First-principles data

adsorbate-free Cu(111), reacted Cl2 (split into 2 × Cl (on Cu)), coverage 1.14 per nm² by r2SCAN on r2SCAN+rVV10 geometries (remark: other products may be lower) => adsorbate-modified work function 5.04 eV